DFT results

Compound  Symmetry  Theory  Remark  Formation energy per atom [eV atom⁻¹]
monoclinic La₈Se₃S₉  Pm  PBEsol  -  -2.20
tetragonal Y₂Al  I4/mcm  r2SCAN+rVV10+SOC  -  -0.28
trigonal SnVS₃Se  P3m1  HSE06  doubtful: it includes the strain energy of another functional's geometry  -0.62
triclinic Co₃Nb₂O₈  P-1  PBEsol  -  -1.77
InGa2NPAs  P1  r²SCAN  -  -0.27
Sc3In3GaN7  R3m  HSE06  doubtful: it includes the strain energy of another functional's geometry  -0.75
monoclinic HfZr₃N₄Se₂  Cm  PBEsol  -  -1.73
cubic Ta₂NbPt  Fm-3m  rev-vdW-DF2  -  -0.31